First-principles data

| compound | symmetry | system | method | result |
|---|---|---|---|---|
| rhombohedral Sr₃Ga₂O₆ | R3̄c | - | r2SCAN meta-GGA | net magnetic moment μ 0.0 μB/atom |
| tetragonal Mg₂HgZnSe₄ | I4̄2m | (0 0 1) face | r2SCAN meta-GGA | surface energy per unit area 0.6 J/m^2 |
| tetragonal Cu₂InAlSe₄ | I4̄ | (1 0 1) face | r²SCAN+rVV10 | electron affinity E_ea calculated with a semilocal XC functional 4.38 eV; ionization potential (semilocal DFT) 5.23 eV |
| orthorhombic La₃InN | Cmcm | - | r2SCAN meta-GGA | ΔE_f -0.9 eV per atom |
| monoclinic AgGa₂AsSe₂ | Cc | - | HSE06 hybrid DFT | theoretical min. direct gap 1.07 eV |
| HfCu2Si2 | I4/mmm | - | r2SCAN meta-GGA | ΔE_f -0.4 eV per atom |
| monoclinic Sr₂Mg(BO₃)₂ | C2/m | neutral O vacancy defect, oxygen chemical potential at its upper limit | r2SCAN meta-GGA | energy of formation 6.8 eV |
| cubic Mg₇PdSc₁₆O₃₂ | P4̄3m | - | r²SCAN0 | theoretical energy band gap 3.8 eV |
| triclinic Co₃Ge₂Si | P1 | - | r2SCAN meta-GGA | modulus of rigidity 99 GPa; modulus of elasticity 254 GPa |
| Ag2HgSe2 | C2/m | - | HSE06 hybrid DFT | theoretical energy band gap 1.1 eV |
| Hf2Al | I4/mcm | (321) surface | r2SCAN meta-GGA | surface energy per unit area 2.1 J/m^2 |
| orthorhombic Cs₂TeO₄ | Pnma | (0 0 1) face | r²SCAN+rVV10 | ionization energy 5.8 eV |